DFT results

Crystal	Space group	Theory	Remark	Fraction of the bulk semilocal band gap retained at the surface [%]
Ga2GeSe	I-42d	derived from a search for surface states (r2SCAN)	-	96
ScInO3	R3c	derived from a search for surface states (r2SCAN)	-	74
scheelite-type SrMoO4	I41/a	derived from a search for surface states (r2SCAN)	-	98
tetragonal ordered In₀.₅Ga₀.₅N	I4̄2d	derived from a search for surface states (r2SCAN)	may differ on a face or cut of like energy	87
tetragonal Be₄CdTe₅	I4̄m2	derived from a search for surface states (r2SCAN)	may differ on a face or cut of like energy	89
tetragonal tricalcium aluminate (Ca₃Al₂O₆)	I4/mmm	derived from a search for surface states (r2SCAN)	may differ on a face or cut of like energy	99
half-Heusler ScPtSb	F-43m	derived from a search for surface states (r2SCAN)	may differ on a face or cut of like energy	22
orthorhombic CuO₃Ta	Cmcm	derived from a search for surface states (r2SCAN)	a learned potential puts a cut that couldn't be used 0.23 J/m² lower; the crystal distorts in a learned potential	100